[r2SCAN+rVV10] IrSb₂ (space group P2₁/c, #14): formation energy = -0.43 eV atom⁻¹
[r2SCAN] Cu3TiSe4 (space group P-43m): line resistivity at 8 nm linewidth and 300 K (square cross-section, r2SCAN) = 166.8 micro-ohm cm
[r2SCAN, with HSE06's ε∞] Li2MnSiS4 (space group I-4): static k value = 6.7
[PBEsol] Pd3AgBi (space group P21/m), (21-1) surface: γ_surf = 1.12 J/m2
[r2SCAN] (0001) In₆MoO₁₂ surface (space group R3̄, #148): IP = 7.13 eV
[r2SCAN] (010) Ca₂LaTaO₆ surface (space group Pc, #7): γ_surf = 1.10 J/m2
[isotropic Eliashberg theory in r2SCAN] YZr2N3 (space group I4/mmm): Tc from the isotropic Eliashberg equations using r2SCAN with any SOC correction applied = 8.2 K
[r2SCAN] MgZnSnO4 (space group Imma): high-frequency dielectric constant ε∞ (r2SCAN) = 3.66
[r2SCAN] MnB (space group Cmcm), (101) surface: γ_surf = 2.52 J/m2
[Boltzmann equation in r2SCAN, with Cu's mass set to 300] CuInSiS₄ (space group I4̄, #82), temperature: 300, mass of: Cu, mass: 300.0: wave-like tunneling fraction of the lattice thermal conductivity at 300 K from the Boltzmann transport equation in r2SCAN with the mass of one element altered = 2.23 %, r2SCAN BTE 4ph share of heat-carrying phonon scattering at T = 300 K with mass substitution on one element = 13.0 %, phonon MFP at 50% κL accumulation at 300 K from the r2SCAN BTE with the atomic mass of one element modified = 411.7 nm, a-axis lattice thermal conductivity κ_lat at 300 K with mass substitution on one element (r2SCAN, phonon BTE) = 3.00 W m-1 K-1, phonon thermal conductivity along the b axis at T = 300 K from r²SCAN Boltzmann transport calculations with the mass of one atomic species modified = 3.00 W m-1 K-1, phonon thermal conductivity in the c direction at 300 K from the BTE with r2SCAN force constants and one element assigned a different mass = 3.54 W m-1 K-1
[r2SCAN] Tm₃InC (space group Pm3̄m, #221) (remark: 4f levels left out): calculated band gap Eg = 0.00 eV
[r2SCAN+rVV10] zinc blende BePo: crystal density = 7.25 g/cm3, ΔE vs. competing phases = -105 meV atom⁻¹, crystal binding energy relative to isolated atoms = 3.28 eV atom⁻¹; vs measured: density = 7.3 g/cm³ (sphalerite)
[r2SCAN] CaPdAlSi₂ (space group I4̄m2, #119): bulk modulus B = 102 GPa
[r2SCAN+rVV10] Li₂SiO₃ (space group Cmc2₁, #36): bulk modulus B = 86 GPa
[Boltzmann equation in r2SCAN+U] FeS₂O₆ (space group P1̄, #2): relative contribution of phonon coherences to the lattice thermal conductivity at 300 K (BTE, r2SCAN+U) = 15.05 %, mean relative phonon linewidth at 300 K (BTE, r2SCAN+U) = 3.85 %
[r2SCAN] Fe₈Al₂Si (space group C2/m, #12): largest local moment = 2.68 Bohr magnetons, magnetization = 1.74 T, absolute value of the spin polarization at EF = 37 %, energy gain of the FM state over the most stable alternative spin configuration = 43 meV per magnetic atom
[PBEsol] (312) ZrMo₇ surface (space group P4/mmm, #123): E_vac − EF = 3.98 eV
[r2SCAN] AuPb (space group P63/mmc), (20-21) surface: γ_surf = 0.60 J/m2
[r2SCAN+rVV10] CoAsS (space group Pca21): formation energy = -0.52 eV atom⁻¹
[r2SCAN, static, by perturbation theory] Sm3WO6(BO3) (space group P63): maximum co-polarised NLO coefficient d in the static limit = 1.15 pm/V, powder-averaged static SHG coefficient = 0.52 pm/V
[r2SCAN+rVV10] (001) KDySe₄ surface (space group P4/nbm, #125) (remark: 4f levels left out): IP = 1.28 eV
[strained cells' stresses (r2SCAN+rVV10)] Ag₂ZnGeTe₄ (space group I4̄, #82): longitudinal modulus CL as entered in AMSET = 71 GPa
[HSE06] CaBe₂As₂ (space group P3̄m1, #164): calculated direct band gap = 2.07 eV, crystal density = 3.92 g/cm3, ΔE vs. competing phases = -93 meV atom⁻¹
[r2SCAN with independent particles and HSE06's gap, at long wavelengths] monoclinic double perovskite Sr₂YNbO₆, gap: HSE06, wavelength: 589, thickness: 500: index of refraction n(λ → ∞) at the independent-particle level = 2.002, zero-frequency birefringence at the independent-particle level = 0.010